- Ge4S5Te3 (Pm): optB88-vdW (remark: doubtful: it includes the strain energy of another functional's geometry) enthalpy of formation -0.17 eV atom⁻¹
- tetragonal Ga2AlNBi2 (I-4m2, no. 119): r2SCAN (remark: doubtful: it includes the strain energy of another functional's geometry) enthalpy of formation 0.28 eV atom⁻¹
- trigonal TlAu3NI (P3m1, no. 156): PBEsol (remark: doubtful) enthalpy of formation 0.40 eV atom⁻¹
- rock-salt ScN (Fm-3m, no. 225): SevenNet-l3i5 (machine-learned potential) enthalpy of formation -1.96 eV atom⁻¹; vs observed: formation enthalpy = -285 kJ/mol (298 K)
- PbSrHfSnO6 (P4/mmm): vdW-DF-C09 enthalpy of formation -2.62 eV atom⁻¹
- hexagonal SiC (P6_3/mmc, no. 194): PBEsol (remark: doubtful: it includes the strain energy of another functional's geometry) enthalpy of formation 0.44 eV atom⁻¹; vs observed: SiC (cubic, beta, F-43m): formation enthalpy = -65.3 kJ/mol, or -0.338 eV/atom (298.15 K)
- monoclinic SbAl3PAs3 (Pm, no. 6): PET-OMAD-S (machine-learned potential) enthalpy of formation -0.20 eV atom⁻¹
- TaTi2VSi4 (Pmm2): revTPSS (remark: doubtful: it includes the strain energy of another functional's geometry) enthalpy of formation -0.50 eV atom⁻¹
- orthorhombic SnGeSi2O8 (Amm2, no. 38): SevenNet-0 (machine-learned potential) enthalpy of formation -2.01 eV atom⁻¹
- rhombohedral InGaTe3 (R32, no. 155): PBEsol (remark: doubtful: it includes the strain energy of another functional's geometry) enthalpy of formation -0.14 eV atom⁻¹
- rhombohedral Mg3ZnO4 (R-3m, no. 166): SevenNet-l3i5 (machine-learned potential) enthalpy of formation -2.35 eV atom⁻¹
- rhombohedral CuBiTe2 (R3m, no. 160): PBEsol enthalpy of formation 0.06 eV atom⁻¹; vs observed: CuBiTe2 (phase not stated): formation enthalpy = -0.159 eV/atom (298 K, EMF)